First-principles data

(11-20) AlB2P3 surface in P3m1, No. 156, slab thickness = 6.8 Å / HSEsol / electron affinity (EA): 4.5 eV
InSn3 in Fm-3m, No. 225 / PBEsol (remark: doubtful: the cell and its end members may not have kept one structure) / mixing enthalpy (reference states: In and Sn, both in space group Im-3m): 15.67 meV/atom